Computed values

One impact of a neutral 50 eV Kr atom on fluorinated monoclinic HfO2(-111), with 18.3 F per nm² (incident along the normal, on a line that passes 1.14 Å from F 1.0 Å above the top and 1.30 Å from Hf 0.5 Å below the top, slab at 0 K, depths below the host's highest atom, negative above it) was studied in r2SCAN molecular dynamics (remark: one trajectory, not a mean), where its E_kin of the projectile at 39.3 fs equals 17.02 eV, its E_kin of the projectile at 44.7 fs equals 13.16 eV, its E_kin of the projectile at 97.2 fs equals 0.91 eV, its E_kin of the projectile at 160.2 fs equals 2.45 eV, its E_kin of the projectile at 232.2 fs equals 3.52 eV and its E_kin of the projectile at 274.2 fs equals 3.54 eV.